Simulation summary

crystal	symmetry	case	theory	net moment [μB/atom]
ErPdO2	R-3m	-	HSE06	0.7
MnAu2Ag6	P-1	+2% uniaxial strain along [100], other dimensions held	v2-sregTM	0.5